DFT results

Calculations on cadmium at a substitutional site in Si-I (global-minimum configuration found for each charge state) with HSE06 yield a minimum principal component of the elastic dipole tensor, charge state -1, Fermi level at the valence band maximum (positive for expansion) of 1.2 eV, a middle principal elastic dipole moment at charge -1, Fermi level at VBM (sign convention: positive expands the crystal) of 8.7 eV and a highest elastic dipole principal value for the defect with charge -1, Fermi level at the top of the valence band (expansion positive) of 8.7 eV. With PBEsol ΔSCF on r2SCAN+rVV10 geometries, we obtain for an F atom (in F3W; bonded to W) of the adsorbed product of the step WF4* → WF3* + F* (earlier: WF6 dissociates at its bond to F, then the fragment gives F to the face) on bare Mo(110) slab (areal coverage of 0.89 per square nanometer) (remark: its lab check passed, but had no case like this; the product may have lower forms) a F 1s core-level binding energy relative to EF (calibrated against one experimental peak) of 683.52 eV.